We ran r2SCAN+rVV10 on a surface Ni atom (bonded to 4 Si, and to I of the adsorbate; 0.1 Å above the adsorbate-free surface's top heavy atom; one of 2 alike) beside intact adsorbed SiI4 on clean (010)-oriented NiSi surface (Pnma convention, b shorter than a and c) (at a coverage of 0.89/nm²) (remark: the thin slab distorts; the surface is metastable, as it has a lower form; partly dissociated, with a bond stretched by over 18%; at best metastable, as a reacted form is lower) and found that its shortest bond length Ni-Si is 2.22 Å, its longest bond length Ni-Si is 2.35 Å and its bond length Ni-I (to the adsorbate) is 2.60 Å.